Simulation summary

aqueous conversion of [Cu(C4H4O6)(H2O)2]⁻ (roughly seesaw, singlet, ligand bound by 2 alcohol OH, protonated at coordinated alcohol O ×2) to [Cu(C4H4O6)(H2O)]⁻ (T-shaped, singlet, ligand bound by 1 alcohol OH and 1 carboxyl O, protonated at alcohol O and coordinated alcohol O), balanced by liquid water; ligand, in any protonation state: L-tartrate
functional: ωB97M-V/SMD//B3LYP-D4 with no outer waters
remark: not checked against measurements
standard-state Gibbs free energy change (25 °C): -7.5 kJ/mol

aqueous conversion of [Cu(C2H3O3)(H2O)4]⁺ (octahedral, doublet, ligand bound by 1 alcohol OH and 1 carboxyl O, protonated at coordinated alcohol O) to [Cu(C2H3O3)(H2O)3]⁺ (square pyramidal, doublet, ligand bound by 1 alcohol OH and 1 carboxyl O, protonated at coordinated alcohol O), balanced by liquid water; ligand, in any protonation state: glycolate
functional: PBE0-D3(BJ)/SMD//B3LYP-D4 with no outer waters
remark: not checked against measurements
standard-state Gibbs free energy change (25 °C): -3.0 kJ/mol

aqueous-phase transformation of the distorted octahedral complex [TaO(OH)3(H2O)2] into the trigonal bipyramidal complex [Ta(OH)5] (both singlets), atom balance closed with H2O(liq)
functional: ωB97M-V/SMD//B3LYP-D4 with no outer waters
remark: not checked against measurements
standard-state Gibbs free energy change (25 °C): 4.1 kJ/mol

aqueous conversion of [Ce(HPO4)(H2O)8]⁺ (tricapped trigonal prismatic, doublet, ligand bound by 1 phosphoryl O, protonated at phosphoryl O) to [Ce(HPO4)(H2O)6]⁺ (capped trigonal prismatic, doublet, ligand bound by 1 phosphoryl O, protonated at phosphoryl O), balanced by liquid water; ligand, in any protonation state: phosphate
functional: ωB97M-V/SMD//B3LYP-D4 with no outer waters
remark: not checked against measurements
standard-state Gibbs free energy change (25 °C): 11.0 kJ/mol